First-principles data

AgIn3Sb2Te2 (P-4m2); HSEsol, of the electrons alone, at long wavelengths; n_max − n_min: 0.064; refr. index: 3.371
GaGe2 (I41/amd); r2SCAN; volume: 23.1 A^3/atom
BiMg2AlTe2 (P3m1); HSE06; calculated band gap: 1.19 eV
Na2B14P2O5N14H2 (P-1); G0W0@r2SCAN, before the exciton; calculated Eg (G0W0, no excitonic correction): 6.72 eV
TlAgAl2Si2O8 (R3); r2SCAN; volume: 17.9 A^3/atom
MgSn4Sb (P6/mmm); r2SCAN+rVV10; net spin moment: 0.00 μB per atom
Zr2Si (I4/mcm); r2SCAN; volumetric mass density: 6.01 g/cc; formation energy ΔEcp relative to the most competing phases: -46 meV atom⁻¹; E_coh: 6.18 eV atom⁻¹; DOS at the Fermi level: 0.44 per eV per atom; vs experimental value: density 5.96 g/cm³ (C16 tetragonal)
MoF3 (Pm-3m); r2SCAN+U; volumetric mass density: 3.66 g/cc; formation energy ΔEcp relative to the most competing phases: 28 meV atom⁻¹; vs experimental value: MoF3 (R-3c): density 4.64 g/cm³